First-principles data

| Crystal | Space group | System | observed | Method | Remark | Result |
|---|---|---|---|---|---|---|
| Cs2K2Cd4AsP3 | Cm | at 0.5 GPa | - | HSE | - | lattice constant a 22.82 Å; lattice constant b 4.441 Å; lattice constant c 7.692 Å; density 4.350 g/cm³; mean distance to the nearest neighbour 2.931 Å; shortest distance from Cd to its first shell of neighbours 2.515 Å |
| tetragonal MgCdGe₂P₄ | I4̄, No. 82 | - | - | r²SCAN | - | lattice constant a 5.759 Å; lattice constant c 10.73 Å; density 3.788 g/cm³; mean distance to the nearest neighbour 2.388 Å |
| 1T-TiSe₂ | - | +2.4% uniaxial strain parallel to [11̄00] | unstrained TiSe2 (CdI2 type (C6), P-3m1): a = 3.54, c = 5.99 Å; unstrained TiSe2 (hexagonal, P-3m1): density 5.26 g/cm³ | r2SCAN+D3(BJ) | - | lattice constant a 3.594 Å; lattice constant c 5.994 Å; density 5.170 g/cm³; mean distance to the nearest neighbour 2.546 Å; shortest distance from Ti to its first shell of neighbours 2.546 Å; longest distance from Ti to its first shell of neighbours 2.567 Å |
| monoclinic CsAlSe₃ | Cc, No. 9 | biaxial ε∥ = +0.8%, (001) plane | - | HSE | doubtful: two programs disagree under PBEsol | lattice constant a 8.430 Å; lattice constant c 6.809 Å; shortest distance from Cs to its first shell of neighbours 3.738 Å; longest distance from Cs to its first shell of neighbours 4.114 Å |